Simulation summary

ordered Ga₀.₇₅Al₀.₂₅P (space group P4̄3m), substitutional Sc on the Al site (Sc_Al), an ordered alloy, in the growth that favours it most, with chemical potentials relative to the elements of -2.35 eV for Sc and -0.44 eV for Al | r2SCAN with HSE06 band edges (remark: the defect may not keep this charge in a larger cell; not checked against measurements) | defect formation energy at the valence band maximum (q = -2): 6.93 eV
reaction W((CH3)3CN)2(N(CH3)2)2(g) + 6 H2O2(g) → W(s) + 12 CO(g) + 21 H2(g) + 2 N2(g) | RPBE//rev-vdW-DF2 (remark: this method missed its lab check, putting depositions too far uphill) | electronic reaction energy ΔEr: 2.28 eV | reaction free energy ΔG(T = 200 °C, pi = 1 bar for each gas): -20.53 eV | reaction free energy ΔG(T = 300 °C, pi = 1 bar for each gas): -24.25 eV | reaction free energy ΔG(T = 400 °C, pi = 1 bar for each gas): -27.99 eV